Formula; Theory; Remark; Decadic logarithm of the fraction of reactive collisions in the infinite-pressure limit at 100 °C; Decadic logarithm of the fraction of reactive collisions in the infinite-pressure limit at 200 °C; Decadic logarithm of the fraction of reactive collisions in the infinite-pressure limit at 300 °C; Decadic logarithm of the fraction of reactive collisions in the infinite-pressure limit at 400 °C
gas-phase abstraction Ru(EtCp)2 + CH3 → Ru(cyclo[C(CHCH3)CHCHCHCH])(EtCp) + CH4; transition-state theory with Eckart tunneling on ωB97M-V//ωB97X-D3(BJ); not checked against measurements; -9.2; -8.2; -7.5; -6.9
gas-phase ligand-exchange reaction NbF5 + SiH2Cl2 → NbHF4 + SiHCl2F; transition-state theory with Eckart tunneling on ωB97M-V//ωB97X-D3(BJ); not checked against measurements; -14.4; -12.5; -11.3; -10.4
the gas-phase abstraction NbF5 + SiH3 → NbF4 + SiH3F; transition-state theory with Eckart tunneling on ωB97M-V//ωB97X-D3(BJ); "not checked against measurements; overstated, as the saddle lies below the reactants"; -4.5; -4.4; -4.3; -4.2
the gas-phase ligand exchange Ru(EtCp)2 + AlH3 → RuH(EtCp) + AlH2(EtCp); transition-state theory with Eckart tunneling on ωB97M-V//ωB97X-D3(BJ); "not checked against measurements; in ωB97M-V at 300 °C it's limited by the products' separation, so only an upper bound"; -34.9; -26.7; -21.4; -17.6